Computed values

When Au2AgSn (space group P-6m2) is calculated with LDA, the cell volume per atom is 20.4 Å3/atom.
We ran revPBE+D3 on a neutral vacancy on the Ga sublattice (site 2 of 2) in ordered Al0.5Ga0.5P (space group P-4m2) (periodic cell with 24 atoms) (remark: doubtful: the moment doesn't fit the electron count, so bands are partly filled on this k-mesh) and found that its net μ_spin per cell is 0.840 μB and its largest local spin magnetic moment μ_spin is 0.202 μB.
We ran GGA-PBEsol on a neutral vacancy on the W sublattice in a sheet of WSSe (36-atom supercell, elemental reference states) and found that its formation enthalpy is 6.21 eV.
When a neutral vacancy on the Pb sublattice in KPb2 (space group Fd-3m) (K-rich limit, 24-atom supercell) is calculated with GGA-PBE, the formation enthalpy is 0.48 eV.
When SiO2 (amorphous) is measured, the mean surface energy is 0.259 J/m² (296 K, surface enthalpy, dried precipitated silica gel, heat of solution calorimetry). We ran PBEsol+D3 on a (110)-oriented surface of orthorhombic tridymite (SiO2) (space group C2221) (13.2 Å thick film) (remark: doubtful: it includes the strain energy of another functional's geometry) and found that its surface energy is 1.86 J/m².
We ran HSE06@PBE on an ultrathin sheet of Ga4N3Cl3 (space group Cm) (1-layer) and found that its calculated electronic band gap is 3.36 eV.
When the (100) ordered Sn0.5Ge0.5O2 surface (space group Cmmm) (9.7 Å thick film) is calculated with GGA-PBEsol, the calculated electronic band gap is 0.68 eV.
When the (110) surface of LiH (space group Fm-3m) (11.4 Å film) is calculated with HSE06, the IP is 5.01 eV.
When neutral antisite Ge on the Si sublattice (next to 1 Ge and 3 Sn) in ordered Si0.5Ge0.375Sn0.125 (space group P3m1) (32-atom supercell, elemental reference states) is calculated with GGA-PBE (remark: doubtful: it includes the strain energy of another functional's geometry), the formation enthalpy is -0.04 eV.
When the (11-20) PtCuAl4 surface (space group R-3m) (6.2 Å thick film) is calculated with r²SCAN (remark: doubtful), the mean density of states in a window of roughly ±0.2 eV centred on E_F is 0.383 states/eV per atom.
We ran optB88-vdW on a neutral Hf vacancy (site 3 of 3) in Hf5NbC6 (space group P-3m1) (48-atom cell, from the pure elements) (remark: doubtful: it includes the strain energy of another functional's geometry) and found that its formation enthalpy is 8.33 eV.
We ran GGA-PBEsol on the (10-10) surface of Nb2CN (space group R-3m) (3.6 Å film) and found that its mean nearest-neighbor separation is 2.053 angstrom, its film thickness t from the outermost nuclear positions is 2.236 angstrom and its minimum atomic pair distance r_min is 1.990 angstrom.